Task: estimate the r²SCAN+rVV10 result for tetragonal barium titanate (100) covered by hexagonal thallium indium disulfide (10-12), fit 2.
Answer: work of separation 0.776 J/m², shortest distance across 2.53 Å and interface dipole -0.331 eV

Q: What does r²SCAN+rVV10 give for I41/amd Sn(110) on Pm-3m Po(100)?
A: The work of separation is 0.822 J/m², the shortest distance across is 3.05 Å and the contact potential is -0.0755 eV.

Task: estimate the r²SCAN+rVV10 result for cubic rubidium selenide (111) covered by hexagonal scandium oxysulfide (0001).
Answer: work of separation 0.325 J/m², shortest distance across 2.71 Å and interface dipole 2.02 eV

Task: estimate the r²SCAN+rVV10 result for Pm-3m VRh3(100) on P4/nmm NdSF(001) (remark: this method failed a lab check: work of separation).
Answer: work of separation 2.59 J/m²

Q: What does r²SCAN+rVV10 give for scheelite calcium tungstate (101) covered by fcc copper(100), fit 3 (remark: this method failed a lab check: work of separation)?
A: The work of separation is 0.694 J/m².

Task: estimate the r²SCAN+rVV10 result for C2/c LiTa3O8(110) on F-43m InP(110).
Answer: work of separation 0.437 J/m², shortest distance across 2.32 Å and interface dipole -1.33 eV

Q: What does r²SCAN+rVV10 give for Pmmn CuTe(001) on Pnma NiSi(111)?
A: The work of separation is 1.20 J/m², the shortest distance across is 2.47 Å and the contact potential is 0.171 eV.

Q: What does r²SCAN+rVV10 give for tetragonal V$_8$N(100) covered by fcc platinum(100)?
A: The work of separation is 6.49 J/m², the shortest distance across is 2.37 Å and the contact potential is 0.980 eV.

Task: estimate the r²SCAN+rVV10 result for cubic PdCu$_3$(111) covered by orthorhombic Ru$_4$Si$_3$(010).
Answer: work of separation 3.62 J/m², shortest distance across 2.35 Å and contact potential -0.0406 eV

Task: estimate the r²SCAN+rVV10 result for cubic barium telluride (100) covered by cubic beryllium sulfide (110).
Answer: work of separation 0.544 J/m², shortest distance across 2.61 Å and interface dipole 1.07 eV

Q: What does r²SCAN+rVV10 give for orthorhombic Ru$_2$Si(010) covered by fcc gold(111)?
A: The work of separation is 2.99 J/m², the shortest distance across is 2.46 Å and the contact potential is 0.199 eV.

Q: What does r²SCAN+rVV10 give for rhombohedral alumina(0001) covered by rhombohedral RbNdS$_2$(0001)?
A: The work of separation is 0.483 J/m², the shortest distance across is 2.48 Å and the interface dipole is -2.66 eV.

Task: estimate the r²SCAN+rVV10 result for rhombohedral yttrium oxyfluoride (0001) covered by rhombohedral bismuth telluride (0001).
Answer: work of separation 0.231 J/m², shortest distance across 3.20 Å and interface dipole -0.0390 eV

Task: estimate the r²SCAN+rVV10 result for monoclinic Ni$_3$Sn$_4$(001) covered by cubic Laves phase ScNi$_2$(111).
Answer: work of separation 2.99 J/m², shortest distance across 2.29 Å and contact potential 0.406 eV

Task: estimate the r²SCAN+rVV10 result for monazite neodymium phosphate (010) covered by fcc copper(100) (remark: this method failed a lab check: work of separation).
Answer: work of separation 0.676 J/m²

Q: What does r²SCAN+rVV10 give for cubic cesium hexachlorostannate (110) covered by cubic cesium chloride (110)?
A: The work of separation is 0.140 J/m², the shortest distance across is 3.52 Å and the interface dipole is -0.177 eV.